Computed values

r2SCAN gives Ag2 C1 O3 in No. 11 (strained +1.5% in shear between [001] and [010]) an average nearest-neighbor distance ⟨dNN⟩ of 1.597 Å, a d_min(C–first shell) of 1.282 Å and a largest C–ligand distance in the first coordination shell of 1.296 Å. r2SCAN+SOC gives Ga1 Sc2 Ti1 in No. 123 a cell volume per atom of 20 Å3/atom. LDA predicts that Ge3S4Se2 in P3m1 (remark: doubtful: it includes the strain energy of another functional's geometry) has a formation energy per atom of -0.3 eV atom⁻¹. PBEsol predicts that As2 Ca1 Sr1 Zn1 in No. 36 (under biaxial strain of +1.6% in the (100) plane) has a cell volume per atom of 25 Å3/atom. PET-MAD-S 1.6 (machine-learned potential) gives Cu1 Mo1 Ru1 in No. 107 a lowest ω_opt(Γ) (< 0 if imaginary) of 172.1 cm-1. rVV10 predicts that Hf2 Nb1 Se2 Te4 in No. 156 (+1.5% axial strain along [11-20] at fixed cross-section) (remark: without LO-TO splitting) has a highest-frequency Γ mode without LO–TO splitting of 228 cm-1. Measurements on unstrained SnSe2 (CdI2 type (C6), P-3m1) find a smallest direct gap of 1.62 eV (direct transition, optical absorption). HSE06+D3(BJ) gives 1T-SnSe2 in P-3m1 (+1.5% uniaxial strain along [11-20]) a calculated min. direct gap of 1.760 eV, an energy relative to the unstrained structure of 1.793 meV/atom and a uniaxial tensile stress (negative in compression) of 1.509 GPa. PBEsol gives Cr1 La2 Mo1 O8 in No. 5 (+2% [001] uniaxial strain) a lattice constant c of 5.195 Å, a ρ of 5.731 g/cc, an average nearest-neighbor distance ⟨dNN⟩ of 1.891 Å, a d_min(Mo–first shell) of 1.780 Å, a largest Mo–ligand distance in the first coordination shell of 1.794 Å and a mean transverse normal strain of -0.564 %. HSE06 predicts that In1 Te1 Zn5 in No. 123 has a cell volume per atom of 20 Å3/atom. PBEsol+DMFT gives MnRh2Al3 in P4/mmm (+1% biaxial strain in the (110) plane) a largest long-lived d-shell local moment in the paramagnetic state of 2.547 Bohr magnetons and a largest unscreened (instantaneous) d-shell local moment of 2.956 Bohr magnetons. HISS gives MgPd5 in Cmmm a cell volume per atom of 15 Å3/atom. PBEsol gives Li1 N1 O1 Ti1 in No. 59 (remark: doubtful) an effective mass of electrons of 0.82 m_0. PBEsol gives Mn1 O6 Sn1 Sr2 in No. 87 (under biaxial strain of +1.2% in the (001) plane) (remark: without LO-TO splitting) a highest-frequency Γ mode without LO–TO splitting of 748 cm-1. r2SCAN+D3(BJ) predicts that K3 O8 V1 in No. 121 has a calculated band-gap energy of 1.5 eV. PET-OMAD-S (machine-learned potential) gives Cu1 Ir1 Mg4 in No. 123 a cell volume per atom of 20 Å3/atom. PET-OMAD-S (machine-learned potential) predicts that Cu4 Ni1 in No. 87 (under biaxial strain of -2.4% in the (001) plane) (remark: without LO-TO splitting) has a highest-frequency Γ mode without LO–TO splitting of 261 cm-1. PBEsol predicts that Co1 Ir1 Ru1 W1 in No. 47 has a cell volume per atom of 13 Å3/atom. Experiment gives As1 Na1 S2 (monoclinic, P21/c) a density of 2.86 g/cm³ (directly measured density). PBEsol gives As1 Na1 S2 in No. 15 an a of 7.766 Å, a lattice parameter b of 8.149 Å, a lattice constant c of 6.467 Å, a ρ of 3.094 g/cc, an average nearest-neighbor distance ⟨dNN⟩ of 2.409 Å and an angle between the a and c axes of the conventional cell of 121.8 degrees. HSE06 predicts that Ca1 Ge1 N1 in No. 129 (+1% [001] uniaxial strain) (remark: without LO-TO splitting) has a highest-frequency Γ mode without LO–TO splitting of 745 cm-1. PET-MAD-S 1.6 (machine-learned potential) predicts that Mo2 N3 V1 in No. 155 has a lowest ω_opt(Γ) (< 0 if imaginary) of 219.6 cm-1. BEEF-vdW predicts that At1 I1 Pb1 in No. 8 (remark: doubtful) has a hole effective mass (harmonic mean over directions) of 1.687 m_0. PET-MAD-S 1.6+D3(BJ) (machine-learned potential) gives Ag1 Se3 Sr1 Y1 in No. 63 a cell volume per atom of 25 Å3/atom. r2SCAN+D3(BJ) gives Hg1 P1 S2 Se1 in No. 12 (remark: without LO-TO splitting) a highest-frequency Γ mode without LO–TO splitting of 577 cm-1. LDA predicts that Al2 Si1 Zr1 in No. 139 has a lowest ω_opt(Γ) (< 0 if imaginary) of 113.7 cm-1.